Simulation summary

| crystal | symmetry | system | theory | remark | result |
|---|---|---|---|---|---|
| ZrPt2Se6 | #12 | +1.2% biaxial strain parallel to (001) | HSE06+D3 | - | mean electron effective mass 0.59 m_e |
| C3H5ClN2S | #14 | - | rVV10 | doubtful | hole mass (harmonic mean over directions) 4.243 m_e |